{"formula": "O vacancy with an extra NH near the interface between amorphous InGaZnO₄ and its amorphous SiO₂ overlayer (structural model 2)", "case": "distance from interface 1 into the amorphous InGaZnO₄: 3.2 Å", "xc": "HISS", "remark": "one site in one model; a nearby site is lower; a lower state of another sort isn't counted; a lower structure may be missing; the passivant doesn't stay bonded at the defect; not checked against measurements", "passivation energy relative to N₂ and H₂ molecular reservoirs (negative = exothermic), E_F at midgap of amorphous InGaZnO₄ [eV]": -0.10, "E_pass for NH₃ passivation with H₂ evolution, negative if exothermic, E_F = midgap of amorphous InGaZnO₄ [eV]": 1.13}
{"formula": "an O vacancy with added NH near the interface of amorphous Al2O3 on amorphous InGaZnO4", "case": "5.1 Å into the amorphous Al2O3 from interface 1", "xc": "HISS", "remark": "one site in one model; a nearby site is lower; a lower state of another sort isn't counted; a lower structure may be missing; not checked against measurements", "passivation energy relative to N₂ and H₂ molecular reservoirs (negative = exothermic), E_F at midgap of amorphous InGaZnO₄ [eV]": 0.92, "E_pass for NH₃ passivation with H₂ evolution, negative if exothermic, E_F = midgap of amorphous InGaZnO₄ [eV]": 2.15}
{"formula": "Si dangling bond (backed by one Ge, one O and one Si) with added NH2 near the interface of HfO2/SiO2 on Si0.75Ge0.25(001) strained to Si", "case": "0.6 Å into Si₀.₇₅Ge₀.₂₅ from interface 1 (top (001) face of Si₀.₇₅Ge₀.₂₅, in contact with SiO₂)", "xc": "hybrid DFT (HSE06)", "remark": "one site in one model; the site was built around H, so may be tight; a lower structure may be missing; not checked against measurements", "passivation reaction energy (negative if exothermic) exchanging atoms with N2 molecules and H2 molecules (Fermi level at mid-gap of Si0.75Ge0.25) [eV]": -2.38, "passivation reaction energy (negative if exothermic) from NH3, releasing 1/2 H2 (Fermi level at mid-gap of Si0.75Ge0.25) [eV]": -1.27}